With HISS, we obtain for interstitial H in amorphous In-Si-O with an In/Si atomic ratio of 5/1 (155-atom cell, configuration 5, Fermi energy at the conduction band edge, ½H2 reference) (remark: a learned potential made the glass; the activation energy is too high, to judge by measurements on In-Ga-Zn oxides) a ΔEf(min) + ΔEm(long-range) for charge state +1 of 0.55 eV. With DD-PBE0, we obtain for interstitial hydrogen in amorphous indium silicon zinc oxide (In:Si:Zn = 3:1:2) (145-atom cell, configuration 3, Fermi energy at the conduction band edge, ½H2 reference) (remark: a learned potential made the glass; the activation energy is too high, to judge by measurements on In-Ga-Zn oxides) a ΔEf(min) + ΔEm(long-range) for charge state +1 of 0.60 eV. With HISS, we obtain for H interstitial defect in amorphous InGaZnO4 (168-atom cell, configuration 1, Fermi energy at the conduction band edge, ½H2 reference) (remark: a learned potential made the glass; the activation energy is too high, to judge by measurements) a ΔEf(min) + ΔEm(long-range) for charge state +1 of 0.70 eV. Calculations on interstitial hydrogen in amorphous indium gallium zinc oxide (In:Ga:Zn = 3:1:1) (168-atom cell, configuration 7, Fermi energy at the conduction band edge, ½H2 reference) with DD-PBE0 (remark: a learned potential made the glass; the activation energy is too high, to judge by measurements) yield a ΔEf(min) + ΔEm(long-range) for charge state +1 of 0.11 eV. Calculations on interstitial hydrogen in amorphous indium gallium tin oxide (In:Ga:Sn = 4:1:1) (155-atom cell, configuration 5, Fermi energy at the conduction band edge, ½H2 reference) with HSE06 (relaxed in HSE06) (remark: a learned potential made the glass; the activation energy is too high, to judge by measurements on In-Ga-Zn oxides) yield a ΔEf(min) + ΔEm(long-range) for charge state +1 of -0.16 eV. With DD-PBE0, we obtain for interstitial H in amorphous In-Ge oxide (In:Ge = 5:1) (155-atom sample no. 4, Fermi level at the conduction band minimum, against ½H2) (remark: a learned potential made the glass; the activation energy is too high, to judge by measurements on In-Ga-Zn oxides) a ΔEf(min) + ΔEm(long-range) for charge state +1 of 0.11 eV. With DFT-HSE06, we obtain for interstitial hydrogen in amorphous indium tin zinc oxide (In:Sn:Zn = 3:1:2) (145-atom cell, configuration 2, Fermi energy at the conduction band edge, ½H2 reference) (remark: a learned potential made the glass; the activation energy is too high, to judge by measurements on In-Ga-Zn oxides) a ΔEf(min) + ΔEm(long-range) for charge state +1 of -0.30 eV. With DFT-HSE06, we obtain for interstitial H in amorphous In-Ga-Zn oxide (In:Ga:Zn = 3:1:2) (168-atom sample no. 7, Fermi level at the conduction band minimum, against ½H2) (remark: a learned potential made the glass; the activation energy is too high, to judge by measurements) a ΔEf(min) + ΔEm(long-range) for charge state +1 of 0.04 eV. Calculations on interstitial hydrogen in amorphous indium gallium zinc oxide (In:Ga:Zn = 5:1:3) (168-atom cell, configuration 2, Fermi energy at the conduction band edge, ½H2 reference) with HSE06 (relaxed in HSE06) (remark: a learned potential made the glass; the activation energy is too high, to judge by measurements) yield a ΔEf(min) + ΔEm(long-range) for charge state +1 of -0.06 eV. With HISS, we obtain for interstitial hydrogen in amorphous indium hafnium zinc oxide (In:Hf:Zn = 3:1:2) (145-atom cell, configuration 3, Fermi energy at the conduction band edge, ½H2 reference) (remark: a learned potential made the glass; the activation energy is too high, to judge by measurements on In-Ga-Zn oxides) a ΔEf(min) + ΔEm(long-range) for charge state +1 of 0.73 eV. Calculations on interstitial H in amorphous In-Ga-O with an In/Ga atomic ratio of 1/2 (180-atom cell, configuration 2, Fermi energy at the conduction band edge, ½H2 reference) with HISS (remark: a learned potential made the glass; the activation energy is too high, to judge by measurements) yield a ΔEf(min) + ΔEm(long-range) for charge state +1 of 0.78 eV. With HISS, we obtain for interstitial H in amorphous In-W-O with an In/W atomic ratio of 5/1 (mean across samples, EF at CBM, reservoir ½H2) (remark: a learned potential made the glass; the activation energy is too high, to judge by measurements on In-Ga-Zn oxides) a ΔEf(min) + ΔEm(long-range) for charge state +1 of 0.83 eV.